First-principles data

## Ge7Ni7PtSi (Cm, no. 8), -1.6% biaxial strain in the (001) plane
DFT (r2SCAN) results
density of electronic states g(E) within roughly 0.4 eV on either side of the Fermi level: 0.281 states/eV per atom
strain energy: 4.378 meV per atom
average in-plane stress (tensile positive): -3.393 GPa

## MnVO4 (P21/c), +2.4% biaxial strain in the (010) plane, other dimensions held
DFT (LDA) results
density of electronic states g(E) within roughly 0.4 eV on either side of the Fermi level: 0.444 states/eV per atom
DOS spin polarization near EF: 21.87 %
maximum site-projected spin moment: 3.024 Bohr magnetons

## beta-Cu2P2O7 (C2/m)
DFT (LDA) results
density of electronic states g(E) within roughly 0.4 eV on either side of the Fermi level: 0.265 states/eV per atom
DOS spin polarization near EF: -10.32 %
maximum site-projected spin moment: 0.514 Bohr magnetons

## B8LaThW2 (Amm2, no. 38), -0.75% biaxial strain in the (001) plane
DFT-PBEsol results
density of electronic states g(E) within roughly 0.4 eV on either side of the Fermi level: 0.230 states/eV per atom
strain energy: 2.105 meV per atom
average in-plane stress (tensile positive): -4.156 GPa

## Ag2GePbS4 (Ama2, no. 40)
DFT-PBEsol results
density of electronic states g(E) within roughly 0.4 eV on either side of the Fermi level: 0.135 states/eV per atom
energy difference ΔE with respect to the I-4 ordered configuration: 65.21 meV per atom

## Ni5Te8 (P-3m1, no. 164), +1.6% biaxial strain in the (11-20) plane
LAK results
density of electronic states g(E) within roughly 0.4 eV on either side of the Fermi level: 0.566 states/eV per atom

## Co2Te4Zn (Fd-3m, no. 227)
SCAN results
density of electronic states g(E) within roughly 0.4 eV on either side of the Fermi level: 0.290 states/eV per atom

## As2CuI2Ir (P2_1/c, no. 14), at 2 GPa
DFT (LDA) results
density of electronic states g(E) within roughly 0.4 eV on either side of the Fermi level: 0.475 states/eV per atom